{"compound": "α-cristobalite SiO2(101) slab bearing 4.9 single silanols (≡Si-OH) per square nanometer of surface", "system": "band of the Si-O stretch of OH bonded to Ga and Si (one mode per cell) at the reacting site before the step Ga-O-H* + HfCl4 → Ga-O-HfCl3* + HCl (earlier: GaMe3 binds at O-H and loses Me as CH4, then H2O replaces the grafted group's Me with OH, releasing CH4 (twice)), 1.6 nm² cell", "method": "GGA-PBEsol", "remark": "not checked against measurements; another conformer than in r2SCAN+rVV10", "IR intensity per cell with the field normal to the surface [km/mol]": 3.9}